Simulation summary

r2SCAN run on InGaZnO4 in R3m, In-site Cr, substitution level 1/4 finished: lattice constant a = 3.277 Å, lattice constant c = 25.66 Å, mean distance from the doped site to its 6 nearest neighbours = 2.046 Å, change in volume per atom = -2.391 %